First-principles data

Calculations on the Y-Co compound Y3Co4 (space group Immm, No. 71) with r2SCAN meta-GGA (remark: metallic, and in good metals electrons carry most of the heat) yield a bulk over shear modulus of 2.27, a longitudinal sound speed of 4.69 km/s, a transverse sound speed of 2.47 km/s, a mean sound speed of 2.76 km/s, a Debye temperature of 306 K and a minimum lattice thermal conductivity of 0.74 W/(m K).
Calculations on BaNiIrSi2 (space group I-4m2) with r2SCAN meta-GGA (remark: metallic, and in good metals electrons carry most of the heat) yield a bulk over shear modulus of 2.04, a longitudinal sound speed of 4.06 km/s, a transverse sound speed of 2.21 km/s, a mean sound speed of 2.46 km/s, a Debye temperature of 270 K and a minimum lattice thermal conductivity of 0.64 W/(m K).
With r2SCAN meta-GGA, we obtain for CsNbF6 (cesium niobium fluoride) (space group R-3, No. 148) a bulk over shear modulus of 2.05, a longitudinal sound speed of 2.46 km/s, a transverse sound speed of 1.34 km/s, a mean sound speed of 1.49 km/s, a Debye temperature of 169 K and a minimum lattice thermal conductivity of 0.41 W/(m K).
Calculations on K2Ti(OH)6 (space group R-3, No. 148) with r²SCAN+rVV10 yield a bulk over shear modulus of 2.79, a longitudinal sound speed of 4.28 km/s, a transverse sound speed of 2.11 km/s, a mean sound speed of 2.37 km/s, a Debye temperature of 316 K and a minimum lattice thermal conductivity of 0.95 W/(m K).
With r2SCAN meta-GGA, we obtain for the Hf-Ta-Nb compound HfTa8Nb2 (space group C2/m, No. 12) (remark: metallic, and in good metals electrons carry most of the heat) a bulk over shear modulus of 3.59, a longitudinal sound speed of 4.10 km/s, a transverse sound speed of 1.85 km/s, a mean sound speed of 2.08 km/s, a Debye temperature of 235 K and a minimum lattice thermal conductivity of 0.62 W/(m K).
With r2SCAN meta-GGA, we obtain for KCu2H3S2O10 (space group C2/m) a bulk over shear modulus of 1.74, a longitudinal sound speed of 5.31 km/s, a transverse sound speed of 3.03 km/s, a mean sound speed of 3.37 km/s, a Debye temperature of 457 K and a minimum lattice thermal conductivity of 1.3 W/(m K).
With r2SCAN meta-GGA, we obtain for Pd5As (palladium arsenide) (space group C2/m, No. 12) (remark: metallic, and in good metals electrons carry most of the heat) a bulk over shear modulus of 3.65, a longitudinal sound speed of 4.51 km/s, a transverse sound speed of 2.02 km/s, a mean sound speed of 2.28 km/s, a Debye temperature of 275 K and a minimum lattice thermal conductivity of 0.78 W/(m K).
With r2SCAN meta-GGA, we obtain for the Y-Ni-Al-Sn compound Y3NiAl3Sn2 (space group P-62m, No. 189) (remark: metallic, and in good metals electrons carry most of the heat) a bulk over shear modulus of 1.61, a longitudinal sound speed of 5.13 km/s, a transverse sound speed of 2.99 km/s, a mean sound speed of 3.32 km/s, a Debye temperature of 355 K and a minimum lattice thermal conductivity of 0.80 W/(m K).